1. trigonal CsAgFe2Br8 [P-3]: r2SCAN+U+rVV10 formation energy -0.89 eV per atom
2. tetragonal Cu4TeSeS2 [I-4]: r²SCAN formation energy -0.20 eV per atom
3. trigonal RbK3Na2Bi2 [P3m1]: r2SCAN+rVV10 formation energy -0.52 eV per atom
4. Na2LiBe2H7 [P-421m]: r²SCAN formation energy -0.31 eV per atom
5. tetragonal ordered Hf0.5Zr1.5Ag [P4mm]: r²SCAN formation energy -0.10 eV per atom
6. orthorhombic AgZn14Ga [Amm2]: r²SCAN formation energy 0.02 eV per atom
7. hexagonal Ti6GaP2 [P-62m]: r²SCAN formation energy -0.89 eV per atom
8. Sr2IrO3 [Immm]: r²SCAN formation energy -2.20 eV per atom
9. orthorhombic KTlAg2I4 [I222]: r2SCAN+rVV10 formation energy -0.68 eV per atom
10. NbAuB [Cmcm]: r²SCAN formation energy -0.50 eV per atom
11. monoclinic Fe2Mo2O7(SeO3)2·H2O [C2/c]: r2SCAN+U formation energy -1.48 eV per atom
12. hexagonal InTiSe2 [P-6m2]: r²SCAN formation energy -0.94 eV per atom
13. AlPO4-31 [R-3]: r²SCAN formation energy -2.85 eV per atom [experimental value: AlPO4 (hexagonal, P3121): formation enthalpy = -1734 kJ/mol, or -2.995 eV/atom (298.15 K)]
14. orthorhombic CuTa2Se5 [Cmcm]: r2SCAN+rVV10 formation energy -0.74 eV per atom
15. triclinic C30H22Cl4CuN8O4 [P-1]: r2SCAN+rVV10 formation energy -0.10 eV per atom
16. orthorhombic Ba5RhBi2 [Pbam]: r2SCAN+rVV10 formation energy -0.87 eV per atom
17. tetragonal Ni6Ga2N [P4/mmm]: r²SCAN formation energy -0.20 eV per atom
18. Sr2Ni2Ge [C2/c]: r²SCAN formation energy -0.26 eV per atom
19. tetragonal Li2Mg3Ir2Al [P-4m2]: r²SCAN formation energy -0.48 eV per atom
20. trigonal Cs3TlCd2Br8 [P-3m1]: r2SCAN+rVV10 formation energy -1.43 eV per atom
21. ZnPt(NH3)4(C2O4)2·4H2O [Immm]: r2SCAN+rVV10 formation energy -0.89 eV per atom
22. LiBiPt2O4 [P4/nmm]: r²SCAN formation energy -1.14 eV per atom
23. tetragonal LaOs2Al2B [P4/mmm]: r²SCAN formation energy -0.59 eV per atom
24. tetragonal SrTa2Ir2 [I4/mmm]: r²SCAN formation energy -0.54 eV per atom